PBEsol+D3(BJ) gives the (110) surface of fluorite-type CuAl2 in No. 225 (6.1 Å film) an average DOS within approximately ±0.2 eV of the Fermi level of 0.429 states/eV per atom.
DFT (LDA) gives orthorhombic NbTiO4 in No. 65 an average DOS within approximately ±0.2 eV of the Fermi level of 0.550 states/eV per atom.
PW91 gives the (0001) surface of Pt2Sn3 in P63/mmc (13.0 Å film) an average DOS within approximately ±0.2 eV of the Fermi level of 0.424 states/eV per atom.
rSCAN predicts that a sheet of 3R-TaS2 in R3m (2 layers) has an average DOS within approximately ±0.2 eV of the Fermi level of 0.716 states/eV per atom.
DFT (PBE) predicts that rock-salt LaAs in No. 225 (remark: doubtful) has an average DOS within approximately ±0.2 eV of the Fermi level of 0.086 states/eV per atom.
DFT (PBE) predicts that tetragonal FeMnGe4 in No. 97 has an average DOS within approximately ±0.2 eV of the Fermi level of 0.529 states/eV per atom, a DOS spin polarization near EF of -23.96 % and a largest local magnetic moment (spin contribution) of 1.363 μ_B.
DFT (r2SCAN) predicts that the (001) surface of PtNi3 in C2/m (8.5 Å film) has an average DOS within approximately ±0.2 eV of the Fermi level of 0.959 states/eV per atom, a DOS spin polarization near EF of -73.53 % and a largest local magnetic moment (spin contribution) of 0.971 μ_B.
DFT (r2SCAN) predicts that the (110) surface of orthorhombic Sn4Cu in No. 68 (11.1 Å film) (remark: doubtful) has an average DOS within approximately ±0.2 eV of the Fermi level of 0.428 states/eV per atom.
optB88-vdW predicts that the (100) surface of MnP-type PtSi (11.1 Å film) has an average DOS within approximately ±0.2 eV of the Fermi level of 0.286 states/eV per atom.
DFT (PBEsol) gives the (100) surface of HfTiN2 in P4/nmm (9.4 Å film) an average DOS within approximately ±0.2 eV of the Fermi level of 0.363 states/eV per atom.
DFT (LDA) gives the (11-20) surface of hexagonal MoP (8.1 Å film) an average DOS within approximately ±0.2 eV of the Fermi level of 0.954 states/eV per atom.
DFT (r2SCAN) gives the (110) surface of cubic NiSiAs in No. 216 (7.9 Å film) (remark: doubtful) an average DOS within approximately ±0.2 eV of the Fermi level of 0.330 states/eV per atom.
RPBE predicts that the (111) surface of cubic Mn in No. 225 (14.2 Å film) (remark: doubtful) has an average DOS within approximately ±0.2 eV of the Fermi level of 1.285 states/eV per atom.
DFT (LDA) predicts that Ti2CN in P4/mmm has an average DOS within approximately ±0.2 eV of the Fermi level of 0.310 states/eV per atom and a Fermi-surface average of vF of 6.043 10⁵ m/s.
DFT (PBE) gives the (110) surface of Fe3NiB2 in Fmm2 (5.3 Å film) an average DOS within approximately ±0.2 eV of the Fermi level of 0.746 states/eV per atom, a DOS spin polarization near EF of -38.10 % and a largest local magnetic moment (spin contribution) of 2.681 μ_B.
DFT (PBE) gives the (110) surface of B2 ZrRu (6.9 Å film) an average DOS within approximately ±0.2 eV of the Fermi level of 0.816 states/eV per atom.
DFT (PBE) predicts that the (010) surface of monoclinic Sn2Si2Ge3C in No. 8 (5.8 Å film) (remark: doubtful) has an average DOS within approximately ±0.2 eV of the Fermi level of 0.295 states/eV per atom.
DFT (PBE) predicts that NiCuAl2 in P4/mmm has an average DOS within approximately ±0.2 eV of the Fermi level of 0.235 states/eV per atom.
DFT (LDA) gives a sheet of 1T-TiSe2 (2 layers) an average DOS within approximately ±0.2 eV of the Fermi level of 0.298 states/eV per atom.
DFT (PBEsol) predicts that PtIn2 in Fm-3m has an average DOS within approximately ±0.2 eV of the Fermi level of 0.376 states/eV per atom and a Fermi-surface average of vF of 11.41 10⁵ m/s.
DFT (r2SCAN) gives the (100) surface of FeB-type HfSi in No. 62 (3.4 Å film) an average DOS within approximately ±0.2 eV of the Fermi level of 0.732 states/eV per atom.
DFT (LDA) predicts that the (11-20) surface of hexagonal BiMn in No. 194 (4.2 Å film) has an average DOS within approximately ±0.2 eV of the Fermi level of 0.805 states/eV per atom, a DOS spin polarization near EF of -18.81 % and a largest local magnetic moment (spin contribution) of 3.110 μ_B.
DFT (PBEsol) gives tetragonal FeZrRbAs2 in No. 119 an average DOS within approximately ±0.2 eV of the Fermi level of 0.524 states/eV per atom, a DOS spin polarization near EF of -94.27 %, an arithmetic mean of the Voigt and Reuss shear moduli of 19.31 GPa, a Hill-averaged Young's modulus of 48.53 GPa, a stiffness matrix element C11 of 72.20 GPa and a stiffness matrix element C12 of 37.32 GPa.
DFT (PBE) predicts that a sheet of CdI2-type VTe2 (2 layers) has an average DOS within approximately ±0.2 eV of the Fermi level of 0.659 states/eV per atom, a DOS spin polarization near EF of -7.11 % and a largest local magnetic moment (spin contribution) of 0.656 μ_B.